Calculated properties

YSc2InN4 (space group I4/mmm) by GW (G0W0@PBE) -> calculated smallest valence-to-conduction band gap at the same k-point 1.591 eV
ordered Si0.5Ge0.5 (space group Pmma), at 6 GPa by PBEsol+D3(BJ) -> average volume per atom 19.7 Å^3/atom